DFT results

1. Sr₂TaNbO₇ [No. 8], under biaxial strain of -3% in the (001) plane: B1WC computed min. direct gap 5.786 eV
2. B₄NP₂As [No. 8]: evGW0@r2SCAN computed min. direct gap 1.903 eV
3. YSc₂InN₄ [No. 65], under biaxial strain of +1% in the (001) plane: revTPSS computed min. direct gap 0.829 eV
4. h-magnesium oxide: r2SCAN computed min. direct gap 4.110 eV [observed: MgO (rock-salt, Fm-3m): band gap 7.8 eV (approximate)]
5. KNa₂BiBr₆ [No. 146], under biaxial strain of +1.6% in the (0001) plane: HSE06 computed min. direct gap 4.523 eV, ΔE vs. the undeformed cell 1.288 meV per atom, avg. in-plane stress (+ = tension) 0.367 GPa
6. Sc2SSe2 [Immm]: M06-SX computed min. direct gap 2.139 eV
7. SrZrPbO5 [P-1]: HISS+SOC computed min. direct gap 3.523 eV
8. CsRbZnS [No. 216]: TASK computed min. direct gap 3.034 eV